Simulation summary

Si3N4 (trisilicon tetranitride) (No. 176), β-Si3N4 prototype, stretched along [10-10] with all other strains free to relax
functional: r²SCAN
d(Si–N) of the most stretched bond at tensile strain ε = 12.5%: 1.864 Å
d(Si–N) of the most stretched bond at tensile strain ε = 15%: 1.904 Å
d(Si–N) of the most stretched bond at tensile strain ε = 17.5%: 1.952 Å
d(Si–N) of the most stretched bond at tensile strain ε = 20%: 2.018 Å
d(Si–N) of the most stretched bond at tensile strain ε = 21.2%: 2.086 Å
d(Si–N) of the most stretched bond at tensile strain ε = 21.6%: 2.104 Å